{"formula": "CsLiB2Cl8", "sg": "R-3, no. 148", "xc": "r2SCAN+rVV10", "hole effective mass in the ab plane [mₑ]": 6.4, "c-axis hole effective mass [mₑ]": 8.1}
{"formula": "Tl2UPu2S6", "sg": "C2/m, no. 12", "xc": "r2SCAN+rVV10", "a-axis hole effective mass [mₑ]": 0.80, "hole effective mass along b [mₑ]": 2.3, "hole effective mass mh* normal to the (001) plane [mₑ]": 19}
{"formula": "Bi3PoCl7", "sg": "P3m1, no. 156", "xc": "r2SCAN+rVV10", "hole effective mass in the ab plane [mₑ]": 3.8, "c-axis hole effective mass [mₑ]": 3.3}
{"formula": "FeSn2(BO3)2", "sg": "C2/m, no. 12", "xc": "r2SCAN+U+rVV10", "hole effective mass along b [mₑ]": 14, "hole mass 2° off the c-axis [mₑ]": 30}
{"formula": "TlAgPuTe3", "sg": "Cmcm, no. 63", "xc": "r2SCAN+rVV10", "a-axis hole effective mass [mₑ]": 1.2, "hole effective mass along b [mₑ]": 2.0, "c-axis hole effective mass [mₑ]": 9.4}
{"formula": "PbInNpCl6", "sg": "P-31c, no. 163", "xc": "r2SCAN+rVV10", "hole effective mass in the ab plane [mₑ]": 25, "c-axis hole effective mass [mₑ]": 26}
{"formula": "Cr2GeVS6", "sg": "R3, no. 146", "xc": "r2SCAN", "hole effective mass in the ab plane [mₑ]": 6.4, "c-axis hole effective mass [mₑ]": 4.4}
{"formula": "K2CaSn2S4", "sg": "C2/m, no. 12", "xc": "r2SCAN+rVV10", "hole effective mass along b [mₑ]": 0.62, "effective mass of holes at 2° to the ab-plane normal [mₑ]": 0.76, "hole effective mass mh* at 2° from [100] [mₑ]": 3.3}
{"formula": "Bi3CrO7", "sg": "C2221, no. 20", "xc": "r2SCAN+U", "a-axis hole effective mass [mₑ]": 1.8, "hole effective mass along b [mₑ]": 4.7, "c-axis hole effective mass [mₑ]": 6.5}
{"formula": "Tl2NiMn2O6", "sg": "R-3, no. 148", "xc": "r2SCAN+U+rVV10", "hole effective mass in the ab plane [mₑ]": 0.37, "c-axis hole effective mass [mₑ]": 0.52}
{"formula": "RaCuO2", "sg": "Cmcm, no. 63", "xc": "r2SCAN", "c-axis hole effective mass [mₑ]": 0.36, "a-axis hole effective mass [mₑ]": 15}
{"formula": "LaSiBO5 stillwellite", "sg": "P31, no. 144", "xc": "r2SCAN", "c-axis hole effective mass [mₑ]": 0.72}